First-principles data

At the r²SCAN+rVV10 level, pseudomorphic Re on bare θ-TaN(0001), ending in Ta shows a lattice misfit of the film to the substrate, relative to the film's own hcp (0001) (positive = film under tensile strain) of 6.5 %.

At the r²SCAN+rVV10 level, Zn on Pd(110) in pseudomorphic registry shows an epitaxial strain relative to fcc (110) at the same volume per atom (positive = tensile) of 1.2 %.

According to r²SCAN+rVV10, Mo on Au(100) in pseudomorphic registry has an epitaxial strain vs. relaxed bcc (100) of the film material (tension > 0) of -7.8 % and an epitaxial strain relative to fcc (100) at the same volume per atom (positive = tensile) of 3.5 %.

At the r²SCAN+rVV10 level, a coherently strained Pd film on a WSe2 monolayer shows a lattice misfit of the film to the substrate, relative to the film's own fcc (111) (positive = film under tensile strain) of 19.9 %.

According to r²SCAN+rVV10, pseudomorphic Mo on bare TaC(100) has an epitaxial strain vs. relaxed bcc (100) of the film material (tension > 0) of 0.2 %.

At the r²SCAN+rVV10 level, pseudomorphic Ni on Rh(100) shows a lattice misfit of the film to the substrate, relative to the film's own fcc (100) (positive = film under tensile strain) of 9.3 % and a biaxial misfit strain relative to bcc (100) at equal atomic volume (tensile positive) of -2.6 %.